Calculated properties

formula  symmetry  system  theory  result
Hg<sub>2</sub>In<sub>4</sub>SeS<sub>7</sub>  R3m, rhombohedral  gap: HSE06, wavelength: 589, thickness: 500  r²SCAN with independent particles and HSE06's gap  electronic permittivity by independent particles 7.46
SrLa<sub>4</sub>Ti<sub>4</sub>O<sub>15</sub>(11-20) slab  P-3c1, trigonal  -  r²SCAN  surface energy 1.16 J/m2
KTh<sub>2</sub>Se<sub>6</sub>  Immm, orthorhombic  -  r²SCAN+rVV10, from the optical spectrum  plasma energy of the free electrons 3.97 eV
K<sub>2</sub>Pb<sub>2</sub>O<sub>3</sub>  I2<sub>1</sub>3, cubic  -  HSE06  calculated least direct gap 2.36 eV